[r2SCAN] Sr2SnO2S2 [C2/m], (010)-oriented surface, 9.5 Å slab: ionization potential = 3.77 eV
[PBEsol+SOC] Y3RhZn2 [P4/mmm]: density of states within about 0.4 eV of the Fermi level = 0.723 states/eV per atom
[TM] In5GaSb6 [C2], (100)-oriented surface, 13.7 Å slab: ionization potential = 4.54 eV
[PBEsol+DMFT] PtPd3Ni4 [I4/mmm], (100) surface, 3.8 Å film: largest lasting moment of a d shell in the paramagnet = 0.903 μB, largest instantaneous moment of a d shell = 1.058 μB
[r2SCAN+rVV10] MnHfAs2O8 [I-4m2], V_As^× defect (site 1 of 2), 36-atom supercell (remark: not the ground state): net spin moment of the cell = 10 μB, largest spin moment on one atom = 4.068 μB
[HSE12] Ba5B4O10F2 [C2/c], Ge_B defect (site 2 of 2), 1 in every 8 substituted (remark: doubtful): computed widest gap near the Fermi level = 2.589 eV
[MACE-MPA-0 (machine-learned potential)] Sr2InReO6 [P21/c]: energy of formation = -2.28 eV per atom
[r2SCAN] CrRh4, film, in (110) orientation,, slab thickness ca. 13 Å, Miller indices {210} referred to the underlying cubic lattice (remark: doubtful): work function = 4.45 eV
[HSE06] strontium nitride hydride [R-3m], (11-20)-oriented surface, 13.2 Å slab: surface energy = 0.94 J/m²
[LDA] VSe2H, two-dimensional (2D) nanosheet: ionization potential = 6.10 eV
[Stillinger-Weber (force field)] CdHg2Zn2Se5 [R3m] (remark: without LO-TO splitting): top optical phonon = 318 cm⁻¹
[r2SCAN] ZrIr [Cmcm], (001) surface, 6.5 Å film: surface energy = 2.17 J/m²
[GAM] CrPt2Ni [P4/mmm], Mn substituting for Cr, 1 in 8: density of states within about 0.4 eV of the Fermi level = 1.288 states/eV per atom, spin polarisation near the Fermi level = 26.37 %, net spin moment of the cell = 29.89 μB, largest spin moment on one atom = 3.880 μB
[HSE06] 24R-carborundum, Cu_Si defect (site 5 of 8), 3.12% Cu substitution (remark: doubtful: the run may have ended in a false, metastable or unconverged electronic or spin state): computed widest gap near the Fermi level = 1.230 eV, computed gap between filled and empty levels = 0.000 eV, net spin moment of the cell = 0.500 μB, largest spin moment on one atom = 0.129 μB [experiment: undoped SiC (24R, R3m): band gap 2.73 eV (indirect, exciton energy gap (exciton binding energy not added), low temperature, optical absorption and luminescence)]
[PBEsol] Sc4Co5RhSn4 [Pm]: density of states within about 0.4 eV of the Fermi level = 0.721 states/eV per atom, energy of mixing from Sc2Rh3Sn2 and Sc2Co3Sn2 in the R3m structure = 4.208 meV/atom
[PBEsol] Mg4NbRh5 [P4/mmm], (110) surface, 8.8 Å film: density of states within about 0.2 eV of the Fermi level = 0.690 states/eV per atom
[HSE12s] Mg3PtAu2 [P4/mmm], (110)-oriented surface, 9.0 Å slab (remark: doubtful: it includes the strain energy of another functional's geometry): surface energy = 1.00 J/m²
[BEEF-vdW] La2WMoC3 [Cm], (010)-oriented surface, 8.5 Å slab (remark: doubtful: it includes the strain energy of another functional's geometry): surface energy = 1.60 J/m²
[rVV10] SnZnSe2 [P63mc], sheet, 2 layers: cleavage energy = 0.37 J/m²
[r2SCAN] GeSi3C3Sn [P3m1], neutral Si-on-Ge antisite (site 1 of 2), 48-atom cell: mean outward shift of the defect site's first shell of neighbours = -0.032 Å, largest shift of a host atom = 0.032 Å
[r2SCAN+rVV10] Rh2PtAl [I-4m2], Ge_Al defect, 1 in every 8 substituted: density of states within about 0.4 eV of the Fermi level = 0.967 states/eV per atom
[PBEsol] Fe3Ga2 [R-3m], (10-11) surface, 8.3 Å film: net moment = 1.08 μB per atom
[optB88-vdW] six-layer hexagonal barium ruthenium trioxide, As_O defect (site 1 of 2), 1 in every 18 substituted: density of states within about 0.4 eV of the Fermi level = 0.673 states/eV per atom
[mTASK] BaPtAl6 [P4/mmm], Al_Pt^× defect, 32-atom supercell: density of states within about 0.4 eV of the Fermi level = 0.216 states/eV per atom